Calculated properties

Task: estimate the HSE06 result for a neutral Ir-on-Zn antisite (14-fold site) in Ir4Zn3Si in I4/mmm (32-atom cell, from the pure elements) (remark: doubtful: it includes the strain energy of another functional's geometry).
Answer: defect formation energy 1.8 eV

Q: What does r²SCAN give for a neutral V-on-Ge antisite in V6WGe in Pm-3 (32-atom cell, from the pure elements)?
A: The defect formation energy is 1.5 eV.

Q: What does PET-OMat-S (machine-learned potential) give for $\mathrm{V_{Mo}}^{0}$ in HfZrMoN$_3$ in P$\bar{6}$m2, No. 187 (48 atoms per supercell, pure elements as reference)?
A: The defect formation energy is -0.6 eV.

Task: estimate the HSE06 result for a neutral Sr-on-La antisite in Sr2Ca4La in P3m1 (28-atom cell, from the pure elements) (remark: doubtful: it includes the strain energy of another functional's geometry).
Answer: defect formation energy 0.1 eV